DFT results

| formula | space group | system | method | remark | result | lab value |
|---|---|---|---|---|---|---|
| WPtCuZn | F-43m | - | PBEsol | - | ΔE_f 0.11 eV/atom | - |
| K2LaYO4 | P2/m | - | WC | - | ΔE_f -2.94 eV/atom | - |
| Mg2Y6Ga3Si | #107 | - | LDA | - | electronic density of states near the Fermi level (within about 0.4 eV) 0.653 states/eV per atom | - |
| BaSrAuSb | #216 | - | PET-OMAD-S (machine-learned potential) | - | modulus of rigidity (Hill average) 18.75 GPa; isotropic Young's modulus in the Voigt–Reuss–Hill (VRH) scheme 48.33 GPa; elastic stiffness constant C11 75.36 GPa; elastic stiffness constant C12 19.49 GPa; elastic stiffness constant C44 14.29 GPa; Poisson's ratio (Voigt–Reuss–Hill average) 0.289 | - |
| TaIr2Au | Immm | - | HSE06 | - | electronic density of states near the Fermi level (within about 0.4 eV) 0.388 states/eV per atom | - |
| VGa | #11 | - | HSE06 | - | theoretical band gap 0.00 eV | VGa (phase not stated): band gap = 0 eV (a metal, no gap) |
| FrLi3S2 | #164 | - | PBEsol | without LO-TO splitting | highest Γ-point phonon frequency 661 cm^-1 | - |
| TiNb5 | #65 | at p = 2.5 GPa | PBEsol | - | frequency of the lowest Γ-point optical mode (negative values denote imaginary frequencies) 113.0 cm^-1 | - |